Task: estimate the HISS result for a V_O–F complex near the m-HfO2(001)/a-SiO2 interface (0.5 Å into the monoclinic HfO2 from interface 2) (remark: one site in one model; a metastable level in HSE06; the same calculation in HSE06 missed its lab check).
Answer: transition level above valence band of monoclinic HfO2 (+1/0) 4.71 eV

Task: estimate the r²SCAN+rVV10 result for the reaction HCl(g) → Cl(surface) + 1/2 H2(g) on initially clean Si(111)-(2×2) adatom–rest-atom surface after adsorption of 10.4 Cl atoms per nm² (1.53 nm² cell) (remark: this method missed its lab check on metals; a rebuilt layer, which a real surface needn't reach).
Answer: mean reaction energy (from zero up to this coverage) -1.55 eV

Task: estimate the DFT-HSE06 result for Cr in an interstitial position (Cr(i)) in ordered Ga0.875Al0.125As (F-43m) (an ordered alloy) (remark: a lower state may be missing; a further charge may be stable; this method missed its lab check).
Answer: highest stable charge 1 e and lowest stable charge 0.00 e

Task: estimate the HISS result for an N vacancy with added F near the interface of Al2O3 on GaN(0001) (4.1 Å into the GaN from interface 1, the Ga face, (0001), of GaN against Al2O3) (remark: one site in one model; shallow levels aren't counted).
Answer: stable charge with the Fermi level at the VBM of GaN 2 e and stable charge with the Fermi level at the CBM of GaN 0.00 e

Task: estimate the DD-r²SCAN result for Cr incorporated on the Sn sublattice (Cr(Sn)) in cassiterite (tin dioxide) (net spin 2 μB at charge 0 and 3 μB at charge -1) (remark: from an extrapolated curve; such barriers missed their lab check, and real ones can be far lower).
Answer: classical capture barrier from the configuration-coordinate curves (hole capture at charge -1) 0.28 eV

Q: What does DFT-r2SCAN give for rutile GeO2 (P42/mnm) with Cl on 3.12% of the O sites (2.2×10²¹ cm⁻³) (periodic array of neutral dopants, at the undoped r2SCAN lattice, no spin-orbit coupling) (remark: not checked against measurements)?
A: The calculated band gap of the undoped host is 2.453 eV.

Q: What does r²SCAN+rVV10//rev-vdW-DF2 give for the surface reaction SiH4* + I* ⟶ SiH3* + HI* over Si-terminated Mo3Si(110) with 5.9 nm⁻² of preadsorbed I (1.35 nm² cell) (remark: the same calculation in rev-vdW-DF2 missed its lab check on clean surfaces' barriers)?
A: The activation barrier from the separately adsorbed reactants is 1.15 eV.

Q: What does DFT-r2SCAN give for an O atom (bonded to 4 In; 3.44 Å from the defect) at an O vacancy holding one H (charge -1; as H on metal; the missing O was bonded to 3 In; nearest metals In at 1.9 Å, In at 2.0 Å, In at 2.7 Å, Zn at 3.0 Å and Zn at 3.1 Å) in amorphous ternary oxide containing indium and zinc in a mole ratio of 2 to 1 (remark: such values missed their lab check; a learned potential made the glass; it may ionize in a larger cell; metals trap two of the electrons, and in HSE06 such forms are almost never as stable as charge +1)?
A: The quadrupole coupling C_Q of ¹⁷O is -1.64 MHz and the field-gradient asymmetry η is 0.18.